Computed values

1. monoclinic intermetallic Ni$_2$AuAgSn$_4$ in C2/m, No. 12, neutral antisite Au on the Ni sublattice ($\mathrm{Au_{Ni}}$), 32-atom cell, μ$_i$ = μ$_i$(pure element): DFT-PBEsol formation enthalpy 0.40 eV